Simulation summary

Calculations on Hf2Zn2Ga (Cmmm) with r2SCAN yield an electrons per atom (filled shells, Ga 4p) of 2.6 and a band centre from the Fermi level (filled shells, Ga 4p) of -2.93 eV. With r²SCAN+rVV10, we obtain for KVOCl4 (C2) an electrons per atom (filled shells, K 3p) of 6.0, a band centre from the valence band top (filled shells, K 3p) of -11.39 eV, an electrons per atom (filled shells, V 3d) of 3.1, a band centre from the valence band top (filled shells, V 3d) of -3.30 eV, an electrons per atom (filled shells, O 2p) of 4.5 and a band centre from the valence band top (filled shells, O 2p) of -3.55 eV. With r2SCAN, we obtain for Na3Cd3RuO8 (R-3m) an electrons per atom (filled shells, Cd 4d) of 9.9, a band centre from the Fermi level (filled shells, Cd 4d) of -7.03 eV, an electrons per atom (filled shells, Ru 4d) of 5.3, a band centre from the Fermi level (filled shells, Ru 4d) of -4.97 eV, an electrons per atom (filled shells, O 2p) of 5.1 and a band centre from the Fermi level (filled shells, O 2p) of -2.54 eV. Calculations on the titanium nickel boride Ti3Ni20B6 (Fm-3m) with r2SCAN yield an electrons per atom (filled shells, Ti 3d) of 2.9, a band centre from the Fermi level (filled shells, Ti 3d) of -2.72 eV, an electrons per atom (filled shells, Ni 3d) of 8.8, a band centre from the Fermi level (filled shells, Ni 3d) of -2.35 eV, an electrons per atom (filled shells, B 2p) of 2.9 and a band centre from the Fermi level (filled shells, B 2p) of -4.84 eV. Calculations on the Ba-Ir-Zn-Al compound BaIrZn2Al (P4/mmm) with r2SCAN yield an electrons per atom (filled shells, Al 3p) of 2.6 and a band centre from the Fermi level (filled shells, Al 3p) of -2.78 eV. Calculations on Sr4PdBi2Sb2 (C2/m) with r²SCAN+rVV10 yield an electrons per atom (filled shells, Sb 5s) of 1.8, a band centre from the Fermi level (filled shells, Sb 5s) of -8.98 eV, an electrons per atom (filled shells, Sb 5p) of 4.6 and a band centre from the Fermi level (filled shells, Sb 5p) of -1.99 eV. Calculations on Rb2Ti2Se5 (C2/c) with r²SCAN+rVV10 yield an electrons per atom (filled shells, Rb 4p) of 6.0, a band centre from the valence band top (filled shells, Rb 4p) of -10.27 eV, an electrons per atom (filled shells, Ti 3d) of 2.6, a band centre from the valence band top (filled shells, Ti 3d) of -2.06 eV, an electrons per atom (filled shells, Se 4p) of 4.7 and a band centre from the valence band top (filled shells, Se 4p) of -1.87 eV. With r2SCAN, we obtain for ordered LaCu2In0.5Al1.5 (P-4m2) an electrons per atom (filled shells, In 5s) of 1.2, a band centre from the Fermi level (filled shells, In 5s) of -5.77 eV, an electrons per atom (filled shells, In 5p) of 2.4, a band centre from the Fermi level (filled shells, In 5p) of -2.74 eV, an electrons per atom (filled shells, Al 3p) of 2.5 and a band centre from the Fermi level (filled shells, Al 3p) of -2.33 eV. Calculations on CuCm2(SO4)2(TeO3)2 (P-1) with r²SCAN+U yield an electrons per atom (filled shells, Cu 3d) of 9.2, a band centre from the valence band top (filled shells, Cu 3d) of -3.05 eV, an electrons per atom (filled shells, Cm 6d) of 1.1, a band centre from the valence band top (filled shells, Cm 6d) of -3.73 eV, an electrons per atom (filled shells, Cm 5f) of 7.1 and a band centre from the valence band top (filled shells, Cm 5f) of -0.67 eV. Calculations on Ga2SrSb2O7 (R32) with r2SCAN yield an electrons per atom (filled shells, Ga 4s) of 0.5, a band centre from the valence band top (filled shells, Ga 4s) of -5.78 eV, an electrons per atom (filled shells, Ga 4p) of 0.8, a band centre from the valence band top (filled shells, Ga 4p) of -3.51 eV, an electrons per atom (filled shells, Sb 5s) of 1.4 and a band centre from the valence band top (filled shells, Sb 5s) of -5.78 eV. With r2SCAN, we obtain for the Zr-Zn-In compound Zr6Zn5In (Immm) an electrons per atom (filled shells, Zr 4d) of 3.4, a band centre from the Fermi level (filled shells, Zr 4d) of -1.88 eV, an electrons per atom (filled shells, Zn 3d) of 9.9, a band centre from the Fermi level (filled shells, Zn 3d) of -7.46 eV, an electrons per atom (filled shells, In 5s) of 1.2 and a band centre from the Fermi level (filled shells, In 5s) of -6.49 eV. With r2SCAN, we obtain for the Sc-Zr-Al compound ScZrAl2 (Pmma) an electrons per atom (filled shells, Sc 3d) of 1.9, a band centre from the Fermi level (filled shells, Sc 3d) of -1.60 eV, an electrons per atom (filled shells, Zr 4d) of 3.2, a band centre from the Fermi level (filled shells, Zr 4d) of -1.82 eV, an electrons per atom (filled shells, Al 3p) of 2.4 and a band centre from the Fermi level (filled shells, Al 3p) of -2.62 eV. With r2SCAN, we obtain for the yttrium nickel zinc silicide Y2NiZnSi2 (Pmm2) an electrons per atom (filled shells, Y 4d) of 2.1, a band centre from the Fermi level (filled shells, Y 4d) of -2.26 eV, an electrons per atom (filled shells, Ni 3d) of 8.9, a band centre from the Fermi level (filled shells, Ni 3d) of -1.99 eV, an electrons per atom (filled shells, Zn 3d) of 9.9 and a band centre from the Fermi level (filled shells, Zn 3d) of -7.53 eV. Calculations on Sc3Co2B2N3 (I4/mmm) with r2SCAN yield an electrons per atom (filled shells, N 2p) of 4.2 and a band centre from the Fermi level (filled shells, N 2p) of -4.46 eV. With r²SCAN+rVV10, we obtain for the lead tin chloride Pb5SnCl12 (C2/m) an electrons per atom (filled shells, Pb 6s) of 2.0, a band centre from the valence band top (filled shells, Pb 6s) of -6.54 eV, an electrons per atom (filled shells, Pb 6p) of 1.2, an electrons per atom (filled shells, Sn 5s) of 2.0, a band centre from the valence band top (filled shells, Sn 5s) of -4.34 eV and an electrons per atom (filled shells, Sn 5p) of 1.3. With r2SCAN, we obtain for ordered Cs0.75Rb0.25Au (Pmmm) an electrons per atom (filled shells, Cs 5p) of 6.0, a band centre from the valence band top (filled shells, Cs 5p) of -8.77 eV, an electrons per atom (filled shells, Rb 4p) of 6.0, a band centre from the valence band top (filled shells, Rb 4p) of -11.37 eV, an electrons per atom (filled shells, Au 5d) of 9.9 and a band centre from the valence band top (filled shells, Au 5d) of -2.38 eV. Calculations on the scandium rhodium silicide ScRh3Si7 (R-3c) with r2SCAN yield an electrons per atom (filled shells, Sc 3d) of 1.8, a band centre from the Fermi level (filled shells, Sc 3d) of -3.16 eV, an electrons per atom (filled shells, Rh 4d) of 8.3, a band centre from the Fermi level (filled shells, Rh 4d) of -4.44 eV, an electrons per atom (filled shells, Si 3p) of 2.7 and a band centre from the Fermi level (filled shells, Si 3p) of -5.18 eV. With r2SCAN, we obtain for Cu4AuGa (Pmmn) an electrons per atom (filled shells, Cu 3d) of 9.8, a band centre from the Fermi level (filled shells, Cu 3d) of -3.11 eV, an electrons per atom (filled shells, Au 5d) of 9.7, a band centre from the Fermi level (filled shells, Au 5d) of -5.42 eV, an electrons per atom (filled shells, Ga 4s) of 1.4 and a band centre from the Fermi level (filled shells, Ga 4s) of -7.23 eV. With r2SCAN, we obtain for CaHfP2O8 (P-3m1) an electrons per atom (filled shells, Hf 5d) of 1.7, a band centre from the valence band top (filled shells, Hf 5d) of -4.57 eV, an electrons per atom (filled shells, P 3p) of 1.0, a band centre from the valence band top (filled shells, P 3p) of -5.09 eV, an electrons per atom (filled shells, O 2p) of 5.0 and a band centre from the valence band top (filled shells, O 2p) of -2.82 eV. With r2SCAN, we obtain for Ag3GeP7 (P21/m) an electrons per atom (filled shells, Ag 4d) of 9.8, a band centre from the valence band top (filled shells, Ag 4d) of -4.82 eV, an electrons per atom (filled shells, Ge 4s) of 1.5, a band centre from the valence band top (filled shells, Ge 4s) of -8.86 eV, an electrons per atom (filled shells, Ge 4p) of 2.6 and a band centre from the valence band top (filled shells, Ge 4p) of -4.27 eV. Calculations on the Ca-Bi compound Ca2Bi (P4/nmm) with r²SCAN+rVV10 yield an electrons per atom (filled shells, Bi 6s) of 1.8, a band centre from the Fermi level (filled shells, Bi 6s) of -11.20 eV, an electrons per atom (filled shells, Bi 6p) of 4.9 and a band centre from the Fermi level (filled shells, Bi 6p) of -2.70 eV. Calculations on HfVP (Pnma) with r2SCAN yield an electrons per atom (filled shells, Hf 5d) of 3.3, a band centre from the Fermi level (filled shells, Hf 5d) of -3.04 eV, an electrons per atom (filled shells, V 3d) of 4.1, a band centre from the Fermi level (filled shells, V 3d) of -2.02 eV, an electrons per atom (filled shells, P 3p) of 3.7 and a band centre from the Fermi level (filled shells, P 3p) of -5.01 eV. Calculations on PaNH2 (Pmmn) with r2SCAN yield an electrons per atom (filled shells, H 1s) of 1.0 and a band centre from the valence band top (filled shells, H 1s) of -4.00 eV. Calculations on Cu12GaGe3 (P4/mmm) with r2SCAN yield an electrons per atom (filled shells, Cu 3d) of 9.7, a band centre from the Fermi level (filled shells, Cu 3d) of -3.43 eV, an electrons per atom (filled shells, Ga 4s) of 1.4, a band centre from the Fermi level (filled shells, Ga 4s) of -7.27 eV, an electrons per atom (filled shells, Ga 4p) of 2.8 and a band centre from the Fermi level (filled shells, Ga 4p) of -4.15 eV. With r2SCAN, we obtain for the Mg-Rh compound MgRh8 (I4/mmm) an electrons per atom (filled shells, Rh 4d) of 8.2 and a band centre from the Fermi level (filled shells, Rh 4d) of -2.89 eV. With r²SCAN+rVV10, we obtain for Cm2SeCl4 (C2/c) an electrons per atom (filled shells, Cm 6d) of 1.7, an electrons per atom (filled shells, Cm 5f) of 7.1, a band centre from the valence band top (filled shells, Cm 5f) of -2.38 eV, an electrons per atom (filled shells, Se 4p) of 4.6, a band centre from the valence band top (filled shells, Se 4p) of -1.09 eV and an electrons per atom (filled shells, Cl 3p) of 5.4. Calculations on the rubidium iron sulfide Rb3FeS3 (P21/c) with r²SCAN+rVV10 yield an electrons per atom (filled shells, Rb 4p) of 6.0, a band centre from the valence band top (filled shells, Rb 4p) of -10.68 eV, an electrons per atom (filled shells, Fe 3d) of 6.2, a band centre from the valence band top (filled shells, Fe 3d) of -3.54 eV, an electrons per atom (filled shells, S 3p) of 5.1 and a band centre from the valence band top (filled shells, S 3p) of -1.59 eV. With r2SCAN, we obtain for the La-Ir-Zn-Al compound LaIrZnAl (R3m) an electrons per atom (filled shells, Zn 3d) of 9.9, a band centre from the Fermi level (filled shells, Zn 3d) of -7.48 eV, an electrons per atom (filled shells, Al 3p) of 2.4 and a band centre from the Fermi level (filled shells, Al 3p) of -3.01 eV. With r²SCAN+rVV10, we obtain for C8H24AsInSi2 (P-1) an electrons per atom (filled shells, As 4s) of 1.5, a band centre from the valence band top (filled shells, As 4s) of -9.68 eV, an electrons per atom (filled shells, As 4p) of 3.8, a band centre from the valence band top (filled shells, As 4p) of -1.49 eV, an electrons per atom (filled shells, H 1s) of 0.6 and a band centre from the valence band top (filled shells, H 1s) of -4.76 eV. Calculations on the strontium palladium indium germanide Sr2Pd4In3Ge (P-4m2) with r2SCAN yield an electrons per atom (filled shells, Ge 4s) of 1.5, a band centre from the Fermi level (filled shells, Ge 4s) of -8.39 eV, an electrons per atom (filled shells, Ge 4p) of 3.0 and a band centre from the Fermi level (filled shells, Ge 4p) of -2.65 eV. With r²SCAN+rVV10, we obtain for the nickel cobalt telluride NiCo2Te6 (P-31m) an electrons per atom (filled shells, Te 5p) of 4.2 and a band centre from the Fermi level (filled shells, Te 5p) of -3.45 eV. Calculations on the Cu-Ag compound Cu3Ag (C2/m) with r2SCAN yield an electrons per atom (filled shells, Cu 3d) of 9.8, a band centre from the Fermi level (filled shells, Cu 3d) of -2.79 eV, an electrons per atom (filled shells, Ag 4d) of 9.8 and a band centre from the Fermi level (filled shells, Ag 4d) of -5.38 eV.